Al(CH₃)₃(a) → Al(CH₃)₂(a) + CH₃(a) on Mo(110) precovered with 2.9 × 10¹⁴ (CH₃)₃CN/cm², A = 1.75 nm² by r2SCAN+rVV10//rev-vdW-DF2 (remark: the same calculation in rev-vdW-DF2 missed its lab check on clean surfaces' barriers; any barrier to entering the layer is left out) → energy of the transition state relative to the gas-phase reactant -0.85 eV
low-cristobalite SiO₂(101) (single-silanol coverage: 4.9 nm⁻²), band of the bend of CH bonded to two C and Hf (the 5th highest in wavenumber of 5 such; 3 modes per cell) at the reacting site after the step O-Hf(C5H5)(NMe2)(OH)* + H2O → O-Hf(C5H5)(OH)2* + HNMe2 (earlier: HfCp(NMe2)3 binds at O-H and loses NMe2 as HNMe2, then H2O replaces the grafted group's NMe2 with OH, releasing HNMe2), simulation cell of 1.6 nm² by rev-vdW-DF2 (remark: not checked against measurements; the product may have lower forms) → infrared intensity (per cell, field normal to the surface) 64 km/mol